Relaxed structures from a DFT study of interstitial Na at the Te core of the 30° Shockley partial in ZnTe (F-43m)

They can include metastable forms and reference structures, such as a clean host or a free molecule. Learned potentials proposed many of the starting structures, and made any amorphous part.

The defect in the dipole's cell (NaTe288Zn288, net moment 1 μB), relaxed in r2SCAN:
577
Lattice="23.1802 -21.2111 1.0321 21.8721 21.2111 -1.1864 0 0 17.2967" pbc="T T T"
Zn 14.383 10.992 -0.454
Zn 29.39 11.074 -0.528
Te 29.391 13.698 -0.485
Te 16.928 6.584 -0.394
Te 24.454 6.62 -0.354
Zn 19.426 7.473 -0.353
Zn 26.933 7.522 -0.414
Te 19.412 10.125 -0.381
Te 26.909 10.16 -0.431
Zn 21.91 11.017 -0.376
Te 14.416 13.656 -0.442
Zn 16.928 14.532 -0.363
Zn 24.421 14.566 -0.381
Zn 24.527 3.979 -0.27
Te 21.924 13.665 -0.349
Te 24.464 17.211 -0.305
Zn 19.505 18.088 -0.259
Zn 22.259 0.44 -0.067
Zn 29.67 0.505 -0.112
Te 19.801 -0.459 -0.028
Zn 14.734 0.337 0.028
Zn 19.918 -3.104 0.123
Zn 27.431 -3.097 0.145
Te 17.449 -4.001 0.205
Te 32.587 -3.897 0.277
Te 15.024 -7.551 0.394
Zn 32.564 -6.58 0.368
Zn 12.483 -3.093 0.397
Zn 10.017 -6.627 0.6
Te 10.002 -4.017 0.662
Te 40.171 -4.024 0.748
Zn 35.126 -3.054 0.689
Zn 5.092 -3.088 0.816
Te 42.834 -0.466 0.903
Te 5.193 -0.437 0.927
Te 35.252 -0.402 1.049
Zn 40.373 0.443 0.96
Zn 2.742 0.461 1.025
Te 40.548 3.087 1.188
Zn 5.503 3.987 1.256
Zn 35.643 4.075 1.382
Te 35.669 6.694 1.425
Zn 8.095 7.484 1.45
Te 10.682 2.974 1.523
Te 33.157 3.26 1.627
Zn 30.651 7.594 1.603
Te 30.647 10.215 1.619
Zn 13.162 3.908 1.696
Te 13.149 6.578 1.66
Te 28.193 6.646 1.741
Te 15.65 10.12 1.719
Zn 25.658 11.042 1.738
Zn 28.155 14.587 1.692
Zn 28.246 4.007 1.835
Te 20.701 6.607 1.818
Zn 15.652 7.46 1.752
Zn 23.191 7.498 1.807
Te 23.167 10.143 1.784
Zn 18.154 11.003 1.777
Te 18.177 13.657 1.801
Te 25.663 13.683 1.77
Zn 20.681 14.548 1.819
Te 18.286 3.071 1.873
Te 25.786 3.091 1.9
Zn 20.771 3.959 1.898
Te 20.734 17.198 1.896
Zn 23.239 18.107 1.87
Zn 11.168 0.302 1.978
Te 23.511 -0.452 2.108
Te 30.888 -0.449 2.069
Zn 18.514 0.431 2.105
Zn 25.973 0.452 2.076
Te 16.067 -0.477 2.184
Te 26.15 -18.1 2.277
Zn 21.173 -17.215 2.313
Te 21.185 -3.984 2.292
Te 28.721 -3.97 2.331
Zn 23.666 -3.098 2.269
Te 21.245 -14.57 2.393
Te 28.746 -14.566 2.389
Zn 23.746 -13.679 2.368
Te 23.77 -11.029 2.396
Zn 18.783 -10.155 2.444
Zn 26.272 -10.149 2.406
Te 18.761 -7.517 2.429
Te 26.264 -7.497 2.377
Zn 21.246 -6.628 2.373
Zn 28.767 -6.626 2.422
Zn 16.177 -3.115 2.36
Zn 31.225 -3.086 2.375
Zn 33.193 0.737 2.364
Zn 16.296 -13.671 2.494
Te 31.297 -11.056 2.488
Te 16.294 -11.043 2.533
Te 13.726 -4.038 2.526
Zn 33.803 -10.175 2.6
Te 33.825 -7.499 2.551
Zn 13.761 -6.658 2.555
Zn 11.279 -10.144 2.689
Te 11.267 -7.521 2.736
Zn 36.346 -6.663 2.745
Te 36.409 -4.002 2.819
Zn 8.807 -3.093 2.862
Zn 38.941 -3.133 2.92
Te 6.308 -3.989 2.959
Te 8.856 -0.46 3.088
Te 39.148 -0.481 3.111
Zn 6.433 0.499 3.082
Zn 44.073 0.451 3.082
Te 1.486 -0.448 3.175
Zn 36.698 0.42 3.16
Te 6.762 3.126 3.426
Zn 39.331 3.991 3.367
Te 36.85 3.079 3.48
Zn 9.341 3.95 3.565
Te 9.342 6.613 3.637
Zn 34.42 7.58 3.601
Zn 31.919 4.183 3.78
Te 31.907 6.779 3.759
Zn 11.864 7.457 3.793
Te 11.879 10.132 3.752
Zn 29.394 11.073 3.8
Te 29.393 13.703 3.841
Te 14.506 3.057 3.923
Te 16.933 6.598 3.932
Zn 26.935 7.526 3.907
Te 19.414 10.131 3.943
Te 26.91 10.164 3.893
Zn 14.389 11 3.871
Zn 21.913 11.022 3.948
Te 14.418 13.661 3.884
Zn 24.424 14.57 3.943
Te 29.516 3.109 3.976
Zn 16.999 3.946 4.013
Te 24.455 6.621 3.971
Zn 19.432 7.481 3.972
Te 21.926 13.669 3.975
Zn 16.93 14.534 3.966
Te 24.465 17.215 4.019
Te 22.048 3.081 4.078
Zn 24.523 3.978 4.052
Zn 19.506 18.089 4.071
Zn 29.651 0.452 4.232
Te 12.371 -0.502 4.3
Te 19.787 -0.458 4.277
Te 27.203 -0.449 4.268
Zn 14.795 0.437 4.31
Zn 22.25 0.441 4.253
Zn 24.907 -17.208 4.441
Te 24.937 -3.977 4.447
Zn 19.919 -3.102 4.444
Te 22.397 -18.111 4.465
Te 24.989 -14.558 4.525
Zn 27.5 -13.676 4.546
Te 22.504 -7.505 4.538
Zn 24.998 -6.626 4.533
Te 17.45 -4.002 4.515
Zn 27.429 -3.092 4.468
Te 17.52 -14.58 4.636
Zn 20.012 -13.684 4.567
Te 20.026 -11.039 4.6
Te 27.534 -11.018 4.573
Zn 22.521 -10.153 4.561
Zn 30.046 -10.147 4.635
Te 30.06 -7.479 4.598
Zn 17.502 -6.639 4.591
Te 32.598 -3.892 4.579
Zn 15.041 -10.161 4.702
Te 15.022 -7.536 4.7
Zn 32.568 -6.574 4.681
Zn 12.472 -3.114 4.676
Te 12.539 -11.008 4.833
Zn 10.023 -6.644 4.922
Te 10.008 -4.019 5.001
Zn 35.152 -3.118 4.976
Zn 33.156 0.737 5.039
Te 40.171 -4.023 5.084
Zn 5.091 -3.083 5.135
Te 42.836 -0.465 5.241
Te 5.186 -0.426 5.244
Te 35.454 -0.476 5.328
Zn 10.108 0.391 5.337
Zn 40.371 0.442 5.3
Zn 2.727 0.467 5.346
Te 40.549 3.087 5.514
Zn 5.489 4.001 5.578
Zn 35.66 4.07 5.642
Te 35.674 6.691 5.731
Te 10.566 3.023 5.753
Zn 8.081 7.508 5.78
Te 33.182 3.237 5.873
Zn 30.651 7.597 5.941
Zn 13.125 3.845 6.016
Te 13.122 6.536 5.983
Te 15.641 10.105 6.044
Te 30.647 10.217 5.954
Zn 28.151 14.58 6.019
Zn 28.247 4.008 6.11
Te 20.702 6.607 6.142
Te 28.192 6.648 6.064
Zn 15.63 7.44 6.075
Zn 23.192 7.498 6.131
Te 23.166 10.143 6.108
Zn 18.148 10.993 6.102
Zn 25.657 11.04 6.063
Te 18.175 13.65 6.128
Te 25.659 13.681 6.095
Zn 20.68 14.545 6.145
Te 18.287 3.069 6.204
Te 25.787 3.091 6.222
Zn 20.774 3.96 6.226
Te 20.736 17.196 6.223
Zn 23.241 18.107 6.199
Te 31.083 -0.377 6.346
Te 23.495 -0.451 6.44
Zn 18.533 0.43 6.421
Zn 25.958 0.451 6.411
Te 16.084 -0.492 6.454
Te 26.142 -18.096 6.599
Zn 21.174 -17.215 6.64
Te 21.18 -3.981 6.617
Te 28.75 -3.946 6.646
Zn 23.664 -3.096 6.594
Te 21.249 -14.57 6.719
Te 28.74 -14.556 6.715
Zn 23.75 -13.677 6.693
Te 23.777 -11.026 6.721
Zn 26.279 -10.142 6.732
Te 26.278 -7.488 6.701
Zn 21.244 -6.626 6.697
Zn 28.782 -6.608 6.742
Zn 16.171 -3.142 6.666
Zn 31.245 -3.023 6.658
Zn 16.299 -13.667 6.808
Te 16.293 -11.037 6.85
Te 31.292 -11.038 6.816
Zn 18.783 -10.148 6.768
Te 18.756 -7.509 6.755
Te 13.714 -4.035 6.834
Zn 33.8 -10.162 6.918
Te 33.822 -7.489 6.872
Zn 13.765 -6.655 6.862
Zn 11.28 -10.145 7.013
Te 11.271 -7.522 7.062
Zn 36.346 -6.666 7.074
Te 36.401 -4.004 7.154
Zn 8.796 -3.129 7.202
Zn 38.93 -3.128 7.249
Te 6.295 -3.994 7.283
Te 8.785 -0.48 7.41
Zn 6.364 0.478 7.441
Zn 44.082 0.451 7.414
Te 39.109 -0.469 7.451
Te 1.496 -0.447 7.507
Zn 36.669 0.503 7.502
Zn 39.341 4.002 7.69
Te 6.719 3.111 7.755
Te 36.839 3.127 7.796
Zn 9.272 3.942 7.853
Zn 34.426 7.562 7.91
Zn 31.913 4.089 8.044
Te 9.327 6.605 7.958
Te 31.927 6.708 8.068
Zn 11.844 7.471 8.093
Te 11.872 10.14 8.069
Zn 29.389 11.071 8.129
Te 14.475 3.003 8.25
Zn 26.932 7.521 8.229
Te 26.907 10.16 8.218
Zn 14.388 10.997 8.194
Te 14.416 13.659 8.212
Te 29.387 13.698 8.168
Te 29.497 3.123 8.288
Zn 16.976 3.926 8.337
Te 16.921 6.581 8.253
Te 24.452 6.62 8.296
Zn 19.424 7.47 8.295
Te 19.409 10.122 8.268
Zn 21.908 11.016 8.273
Te 21.923 13.665 8.301
Zn 16.929 14.534 8.289
Zn 24.421 14.565 8.27
Te 24.464 17.21 8.347
Te 12.357 -0.633 8.41
Te 22.051 3.079 8.402
Zn 24.526 3.978 8.372
Zn 19.503 18.088 8.395
Zn 29.727 0.498 8.462
Te 19.763 -0.458 8.612
Te 27.272 -0.443 8.566
Zn 14.783 0.317 8.564
Zn 22.231 0.437 8.583
Te 22.399 -18.111 8.793
Zn 24.909 -17.208 8.772
Te 17.432 -3.988 8.845
Te 24.951 -3.97 8.767
Zn 19.909 -3.103 8.767
Zn 27.446 -3.092 8.781
Te 24.989 -14.557 8.853
Zn 20.016 -13.679 8.89
Zn 27.499 -13.675 8.879
Te 20.029 -11.035 8.922
Te 27.534 -11.018 8.901
Zn 22.525 -10.149 8.885
Te 22.509 -7.501 8.86
Te 30.058 -7.475 8.925
Zn 17.493 -6.63 8.918
Zn 25.005 -6.621 8.854
Te 32.58 -3.891 8.895
Te 17.52 -14.571 8.957
Zn 15.038 -10.164 9.02
Zn 30.044 -10.142 8.967
Te 15.016 -7.536 9.017
Zn 32.566 -6.576 9.007
Zn 12.489 -3.14 9.056
Te 12.538 -11.025 9.151
Zn 10.016 -6.657 9.248
Te 10.011 -4.035 9.331
Zn 35.118 -3.138 9.308
Te 40.167 -4.021 9.406
Zn 5.091 -3.094 9.475
Zn 10.154 0.352 9.536
Te 35.379 -0.458 9.637
Te 42.825 -0.465 9.564
Te 5.179 -0.439 9.61
Zn 40.363 0.445 9.626
Zn 2.723 0.465 9.692
Te 40.546 3.09 9.84
Zn 5.486 3.995 9.932
Zn 35.687 4.087 9.987
Te 10.569 3.054 10.052
Te 35.672 6.701 10.06
Zn 8.082 7.498 10.119
Zn 33.175 0.727 10.16
Te 33.177 3.285 10.228
Zn 30.664 7.566 10.245
Zn 13.145 4.007 10.3
Te 13.125 6.624 10.304
Te 30.651 10.191 10.268
Zn 28.157 14.585 10.349
Zn 28.241 4.009 10.446
Te 28.196 6.644 10.385
Zn 15.662 7.459 10.403
Te 15.645 10.119 10.371
Te 23.164 10.141 10.432
Zn 18.152 11 10.427
Zn 25.656 11.04 10.388
Te 25.663 13.681 10.42
Te 18.286 3.064 10.519
Te 25.788 3.087 10.542
Zn 20.775 3.958 10.546
Te 20.697 6.604 10.466
Zn 23.188 7.496 10.455
Te 18.173 13.655 10.452
Zn 20.678 14.546 10.469
Te 20.73 17.196 10.547
Zn 23.235 18.104 10.524
Te 23.519 -0.451 10.746
Te 30.964 -0.437 10.712
Zn 25.99 0.448 10.706
Te 16.012 -0.465 10.844
Zn 18.482 0.423 10.751
Na 12.864 1.006 10.846
Te 26.139 -18.098 10.931
Te 21.182 -3.979 10.935
Zn 23.667 -3.097 10.912
Zn 21.175 -17.214 10.967
Te 21.247 -14.568 11.044
Te 28.741 -14.562 11.046
Zn 23.749 -13.678 11.021
Te 23.775 -11.027 11.047
Te 26.273 -7.492 11.028
Zn 21.244 -6.624 11.017
Te 28.741 -3.96 10.977
Zn 16.163 -3.117 11.008
Zn 31.254 -3.103 11.016
Zn 16.303 -13.663 11.133
Te 31.293 -11.046 11.143
Zn 18.782 -10.148 11.089
Zn 26.278 -10.147 11.061
Te 18.756 -7.508 11.073
Zn 28.778 -6.623 11.075
Te 16.291 -11.034 11.171
Te 33.82 -7.495 11.198
Zn 13.766 -6.681 11.194
Te 13.725 -4.064 11.182
Zn 11.28 -10.162 11.333
Zn 33.801 -10.172 11.251
Te 11.268 -7.54 11.383
Zn 36.342 -6.665 11.4
Te 36.392 -3.998 11.479
Zn 8.819 -3.098 11.529
Te 6.316 -3.991 11.611
Zn 38.927 -3.131 11.572
Te 8.922 -0.456 11.715
Zn 44.061 0.451 11.742
Te 1.471 -0.451 11.834
Te 39.093 -0.469 11.773
Zn 6.473 0.446 11.766
Zn 36.657 0.495 11.827
Zn 39.343 4.002 12.018
Te 6.747 3.095 12.082
Te 36.839 3.12 12.132
Zn 9.304 3.917 12.241
Zn 34.426 7.567 12.247
Te 9.339 6.589 12.288
Zn 31.893 4.116 12.418
Te 31.922 6.724 12.403
Te 11.873 10.133 12.404
Zn 29.393 11.053 12.447
Zn 11.847 7.459 12.475
Te 26.907 10.155 12.54
Zn 14.384 11.001 12.526
Te 14.411 13.665 12.54
Te 29.387 13.68 12.491
Te 14.493 3.046 12.584
Te 29.489 3.121 12.623
Te 16.924 6.584 12.584
Te 24.453 6.616 12.617
Zn 19.427 7.473 12.622
Zn 26.933 7.519 12.553
Te 19.409 10.123 12.592
Zn 21.908 11.015 12.597
Te 21.922 13.663 12.623
Zn 16.925 14.536 12.615
Zn 24.42 14.563 12.593
Te 22.049 3.078 12.723
Zn 17.013 3.931 12.659
Zn 24.524 3.974 12.695
Te 24.462 17.206 12.665
Zn 19.498 18.089 12.72
Te 19.778 -0.459 12.915
Te 27.24 -0.45 12.899
Zn 22.245 0.436 12.886
Zn 29.678 0.498 12.857
Te 22.395 -18.111 13.12
Zn 24.909 -17.211 13.105
Te 24.943 -3.973 13.091
Zn 19.912 -3.104 13.089
Zn 27.439 -3.099 13.113
Zn 14.822 0.364 13.134
Te 24.989 -14.56 13.179
Zn 20.012 -13.679 13.215
Zn 27.503 -13.683 13.213
Te 20.024 -11.035 13.246
Te 27.534 -11.025 13.229
Zn 22.52 -10.149 13.209
Te 22.503 -7.501 13.183
Zn 17.493 -6.636 13.238
Zn 24.999 -6.623 13.179
Te 17.44 -3.996 13.164
Te 32.582 -3.907 13.242
Te 12.445 -0.669 13.2
Te 17.516 -14.571 13.283
Zn 15.039 -10.17 13.348
Zn 30.049 -10.162 13.304
Te 30.057 -7.49 13.255
Zn 32.565 -6.595 13.339
Te 15.018 -7.546 13.351
Zn 12.502 -3.236 13.398
Te 12.536 -11.022 13.481
Zn 10.014 -6.671 13.57
Zn 35.122 -3.131 13.643
Te 10.008 -4.058 13.651
Te 40.16 -4.019 13.733
Zn 5.09 -3.095 13.794
Te 42.806 -0.463 13.893
Te 5.184 -0.447 13.896
Te 35.367 -0.453 13.975
Zn 10.177 0.331 14.04
Zn 40.336 0.444 13.964
Zn 2.737 0.463 13.993
Te 40.538 3.089 14.169
Zn 5.516 3.976 14.263
Zn 35.684 4.082 14.329
Te 10.588 2.99 14.393
Te 35.67 6.697 14.391
Zn 33.166 0.726 14.54
Zn 8.105 7.455 14.468
Te 33.173 3.284 14.572
Te 13.124 6.533 14.638
Zn 30.661 7.571 14.589
Te 30.649 10.194 14.597
Zn 13.127 3.841 14.704
Te 28.192 6.647 14.712
Zn 15.629 7.438 14.732
Te 15.641 10.103 14.692
Zn 25.655 11.034 14.712
Te 25.656 13.673 14.743
Zn 28.146 14.576 14.668
Zn 28.233 4.014 14.786
Te 20.702 6.606 14.79
Zn 23.192 7.495 14.779
Te 23.164 10.139 14.756
Zn 18.146 10.992 14.751
Te 18.174 13.648 14.773
Zn 20.679 14.544 14.791
Zn 23.242 18.104 14.843
Te 18.294 3.066 14.852
Te 25.781 3.087 14.868
Zn 20.778 3.96 14.872
Te 20.736 17.194 14.866
Zn 25.965 0.448 15.042
Te 23.501 -0.452 15.071
Te 30.953 -0.444 15.051
Zn 18.568 0.429 15.086
Zn 23.662 -3.097 15.238
Te 16.137 -0.492 15.221
Te 26.156 -18.102 15.254
Zn 21.168 -17.216 15.292
Zn 23.745 -13.679 15.344
Zn 21.24 -6.625 15.342
Te 21.179 -3.98 15.26
Te 28.734 -3.962 15.304
Zn 16.179 -3.14 15.333
Te 21.242 -14.57 15.367
Te 28.751 -14.577 15.373
Te 23.771 -11.028 15.369
Zn 18.779 -10.148 15.415
Zn 26.273 -10.148 15.383
Te 18.752 -7.509 15.399
Te 26.269 -7.493 15.35
Zn 28.774 -6.624 15.398
Zn 31.248 -3.112 15.36
Zn 16.3 -13.664 15.463
Te 31.3 -11.075 15.476
Te 16.289 -11.037 15.501
Te 33.819 -7.498 15.529
Zn 13.772 -6.695 15.537
Te 13.745 -4.089 15.541
Zn 33.799 -10.175 15.582
Zn 11.277 -10.154 15.665
Te 11.267 -7.534 15.715
Zn 36.337 -6.653 15.73
Te 36.381 -3.985 15.819
Zn 8.777 -3.063 15.811
Te 6.296 -4.009 15.931
Zn 38.917 -3.125 15.899
Zn 6.491 0.398 16.05
Te 1.494 -0.45 16.147
Te 8.89 -0.498 16.117
Te 39.059 -0.464 16.109
Zn 44.083 0.45 16.052
Zn 36.606 0.494 16.225
Zn 39.329 3.999 16.347
Te 6.76 3.061 16.415
Te 36.826 3.124 16.477
Zn 9.344 3.794 16.591
Te 9.358 6.513 16.633
Zn 34.42 7.563 16.582
Te 31.92 6.713 16.735
Te 11.873 10.118 16.723
Zn 31.898 4.094 16.781
Zn 11.853 7.44 16.774
Te 14.489 3.005 16.9
Te 29.481 3.124 16.951
Zn 16.967 3.927 16.981
Te 22.053 3.081 17.05
Te 12.345 -0.569 17.18
Te 27.227 -0.449 17.222
Te 22.401 -18.112 17.438
Zn 24.912 -17.212 17.418
Te 24.938 -3.974 17.415
Te 24.989 -14.56 17.499
Zn 20.009 -13.682 17.54
Zn 27.501 -13.68 17.525
Te 27.533 -11.022 17.547
Zn 22.518 -10.151 17.532
Te 22.502 -7.503 17.506
Zn 24.996 -6.624 17.503
Te 17.514 -14.573 17.611
Te 20.023 -11.038 17.569
Zn 30.046 -10.153 17.614
Te 30.057 -7.484 17.575
Zn 17.498 -6.638 17.571
Zn 15.039 -10.175 17.683
Te 12.535 -11.024 17.808
